Calculated properties

r2SCAN+D4 gives As2TeSe2 (P1) an E_form of -0.05 eV per atom.